crystal	case	theory	remark	segregation energy from a substitutional site in bulk Mo (negative if bound) [eV]
Y-doped Σ11 (332)[1-10] symmetric tilt grain boundary in bcc Mo	Mo substitutional site, 3.8 Å off the boundary plane, 1 solute/0.93 nm²	DFT-r2SCAN	this method missed its lab check	-0.33